DFT results

InSnSb in P63mc
functional: PET-MAD-S 1.6 (machine-learned potential)
energy of formation: 0.0 eV per atom

KV$_2$Cl$_6$ in P$\bar{3}$1m
functional: r2SCAN meta-GGA
energy of formation: -1.8 eV per atom